At the r2SCAN+U level, Zn$_3$Al$_4$Cr$_2$O$_{12}$ (C2/m) shows an effective valence band density of states (300 K) of 4.1e+20 cm^-3, a VB1–VB2 splitting in the spin channel of the VBM of 0.07 eV and an absolute energy difference between the majority- and minority-spin VBMs of 0.06 eV.